At the r²SCAN on r²SCAN+rVV10 geometries level, a C atom (bonded to 2 O, and to Ge of the surface) of intact adsorbed CO2 on bare Si0.5Ge0.5(100), with buckled dimers (p(2×2)) (coverage 0.82 per nm²) (remark: one random arrangement of the alloy; less sure, as electrons probably drifted into a level that the hole pulls down) shows a Bader charge of C with the core hole (hole charge included) of 0.51 e and an increase in the adsorbate's Bader electron population with the core hole (an overestimate of the charge transfer) of 0.65.